First-principles data

According to r²SCAN+rVV10, monoclinic Tl2NpI2Br4 (No. 12) has a VB1–VB2 splitting in the spin channel of the VBM of 0.04 eV. According to r²SCAN+U, monoclinic FrCo3O6 (francium cobalt oxide) (No. 12) has a VB1–VB2 splitting in the spin channel of the VBM of 0.00 eV. At the r2SCAN level, orthorhombic LiBaPuS3 (lithium barium plutonium sulfide) (No. 63) shows a VB1–VB2 splitting in the spin channel of the VBM of 0.05 eV. According to r2SCAN, monoclinic Ca5CuO6 (calcium copper oxide) (No. 12) has a VB1–VB2 splitting in the spin channel of the VBM of 0.43 eV.